HSE06 run on alpha-aluminium oxide, nitrogen–chlorine complex (NO–ClO), charge +1, spin 1/2, about C1 symmetry, nucleus: Al with 5 O at 1.85 to 2.00 Å and 1 N at 1.91 Å, 1.91 Å from the atom with the most spin (remark: the isotropic part lacks core polarization) finished: smallest-magnitude principal value of the ²⁷Al hyperfine tensor = -18.4 MHz, intermediate-magnitude principal value of the ²⁷Al hyperfine tensor = -23.7 MHz, aluminum-27 A-tensor principal value with the largest magnitude = -24.0 MHz
HSE06-D3//r2SCAN+rVV10 run on BuSH adsorbed on bare monoclinic HfO2(-111), coverage 0.76 per nm², intact (remark: not checked against measurements) finished: energy of adsorption, negative when adsorption is favorable = -1.45 eV
HSE06 run on HfSiO4 in I41/amd, Y on Hf's site next to Y on Hf's site, in its lowest form at each charge (remark: the supercell may bias an open shell's anisotropy; not checked against measurements) finished: lowest eigenvalue of the elastic dipole tensor in charge state 0 (positive for lattice expansion) = 22.6 eV, intermediate eigenvalue of the elastic dipole tensor in charge state 0 (positive for lattice expansion) = 26.3 eV, largest eigenvalue of the defect force-dipole tensor at charge 0 (positive when the defect expands the lattice) = 31.8 eV
r2SCAN+rVV10 run on SiO2 (amorphous, surface OH: 4.1 nm⁻²), band of the O-H stretch of hydrogen-bonded OH bonded to Si (the higher in wavenumber of 2 such; one mode per cell) at the reacting site after the step O-H* + O-Hf(OH)3* → (O)2Hf(OH)2* + H2O (earlier: HfCl4 binds at O-H and loses Cl as HCl, then H2O replaces the grafted group's Cl with OH, releasing HCl (three times)), in-plane cell area of 1.5 nm² (remark: one small patch, and a learned potential made the glass; the product may have lower forms) finished: avg. bond length (stretching bonds) = 0.979 Å, Cartesian spring constant between the bonded atoms along the internuclear axis = 41.1 eV/Å², hydrogen-bonded H···O separation = 1.73 Å
HSE06 on r2SCAN geometries run on a-InZnO (In:Zn = 5:1), O atom (bonded to 4 In; 2.90 Å from the defect) at interstitial H (charge +1; as a hydroxyl; nearest metals Zn at 2.3 Å, In at 2.4 Å, In at 2.4 Å, In at 2.6 Å and In at 3.7 Å) (remark: such values missed their lab check; a learned potential made the glass) finished: C_Q(¹⁷O) = -1.45 MHz
RPBE//rev-vdW-DF2 run on dissociation of adsorbed AlI into adsorbed Al and I on Al/Rh-terminated RhAl(110) precovered with 8.9 O per nm², in-plane cell area 1.01 nm² (remark: the surface itself rearranges; may include a further rebuilding of the surface) finished: transition-state energy relative to the adsorbed reactant = 1.13 eV, E_TS − E(separately adsorbed products) = 0.74 eV, coverage-induced shift of the transition-state energy from its clean-surface value, both relative to the gas phase = -0.41 eV
rev-vdW-DF2 run on reaction H2O* + O* → 2 OH* on Ru(10-15) precovered with 8.9 O per nm², in-plane cell area 1.35 nm² (remark: the layer rearranges into a higher form than its reference, and a lower one may exist; the search may have missed a lower arrangement of the layer) finished: length of the breaking O-H bond in the transition state = 1.27 Å, H-O bond length in the transition state (forming bond) = 1.19 Å, rigid-slab imaginary frequency at the first-order saddle point, given as a positive number = 963 cm⁻¹, net atomic Bader charges summed over the adsorbate in the transition state = -0.80 e, ΔZPE‡ (forward) = -0.12 eV
HISS run on regular Ge-Ge bond near the GeO2/Ge(001) interface with an F atom added, 1.1 Å on the germanium side of interface no. 1 (remark: one site in one model; the same calculation in HSE06 missed its lab check) finished: trap energy E_T − E_V for the +1/-1 transition, referenced to the Ge valence band = 0.53 eV
RPBE on rescaled r2SCAN geometries run on IrSi (iridium monosilicide) in Pnma, freestanding [010]-oriented nanowire, 1.33 nm in diameter,, wire stoichiometry Ir16Si16, 32 atoms in the 1D unit cell, temperature 300 K, axial current flow (remark: not checked against measurements) finished: ballistic conductance at E − E_F = -0.2 eV = 10.4 G₀, ballistic conductance at E − E_F = -0.1 eV = 10.9 G₀, ballistic conductance at E − E_F = +0.1 eV = 11.9 G₀, ballistic conductance at E − E_F = +0.2 eV = 11.4 G₀
rev-vdW-DF2 run on interstitial N beneath the Si-terminated (10-11) surface of hexagonal MoSi2, least strongly bound atom of the N adlayer (5.6 nm⁻², 4 per cell), lowest-energy site at a depth of up to 2.15 Å, other adatoms remaining on the surface (remark: the layer reconstructs the surface, and other reconstructions may be lower; metastable, as a structure with another adatom moved lies lower) finished: perpendicular height of nitrogen measured from the outermost atoms of the clean surface = -0.70 Å, N–Si nearest-neighbour distance = 1.74 Å, N–Mo nearest-neighbour distance = 2.10 Å, nearest-neighbor N–N distance between this atom and the rest of the layer = 2.69 Å, N Bader charge = -1.89 e
RPBE on r2SCAN geometries run on Ti2AlC in P6_3/mmc, calcium on the titanium site (CaTi) (remark: not checked against measurements) finished: Ca impurity formation energy, referenced to bulk Ca and bulk Ti = 3.16 eV
optB88-vdW//rev-vdW-DF2 run on reaction Ni(Me-amd)2* + O* → Ni(Me-amd)* + CH3NC(CH3)(O)NCH3* on Ni(111), Me-amd: N,N'-dimethylacetamidinate (remark: this method puts whole depositions too far uphill) finished: ΔE of reaction with adsorbates at infinite separation = 1.47 eV
HSE06 on r2SCAN+rVV10 geometries run on cubic rocksalt (B1) GaN with magnesium and germanium substituting 4.17% and 4.17% of the cations, respectively, relaxed lattice parameters and positions (zero stress), one Ga44Mg2Ge2N48 SQS, no configurational averaging (remark: not checked against measurements) finished: valence band top measured from that of the wurtzite phase, using anion alignment = 0.10 eV, conduction band edge position relative to the wurtzite conduction band edge, aligned at the anions = -1.26 eV
r2SCAN run on h-boron nitride in P6_3/mmc, carbon–boron complex (CN–BN), at the experimental lattice parameters, charge state +1 (remark: such values missed their lab check) finished: initial-state N 1s core-level shift ΔE_B with respect to the perfect crystal for the atom at 2.3 Å from the defect centre = 0.46 eV, initial-state N 1s core-level shift ΔE_B with respect to the perfect crystal for the atom at 2.6 Å from the defect centre = 1.12 eV, initial-state N 1s core-level shift ΔE_B with respect to the perfect crystal for the atom at 3.2 Å from the defect centre = 1.00 eV, initial-state N 1s core-level binding-energy shift relative to the perfect crystal (single atom 3.3 Å from the defect center, lower value of the 2 inequivalent sites at that distance) = 0.92 eV, initial-state N 1s core-level shift (CLS, binding-energy scale) from pristine bulk for one atom in the shell 3.3 Å from the defect center, higher in value of the shell's 2 site classes = 1.24 eV, initial-state N 1s core-level shift ΔE_B with respect to the perfect crystal for the atom at 3.4 Å from the defect centre = 1.31 eV
HSE06 run on anatase (titanium(IV) oxide), bismuth on the titanium site (BiTi), charge 0, spin 1/2, about D2d symmetry, nucleus: O with 2 Ti at 1.97 to 1.99 Å and 1 Bi at 2.18 Å, 2.18 Å from the atom with the most spin, mean of 2 alike (remark: this charge is never the stable one) finished: l = 1 component of the spin population in the atom's PAW sphere = 0.095 electrons
LAK on r2SCAN geometries run on amorphous In-Ga-Zn-O (In:Ga:Zn = 1:4:1), O atom (bonded to 3 Ga; 3.48 Å from the defect) at interstitial H (charge -1; as a hydroxyl; nearest metals Ga at 2.4 Å, Ga at 2.5 Å, In at 2.5 Å, Ga at 3.3 Å and Ga at 3.5 Å) (remark: such values missed their lab check; a learned potential made the glass; the structure isn't a minimum in HSE06; metals trap two of the electrons, and in HSE06 such forms are almost never as stable as charge +1; includes a lasting rearrangement of the glass) finished: C_Q(¹⁷O) = 6.02 MHz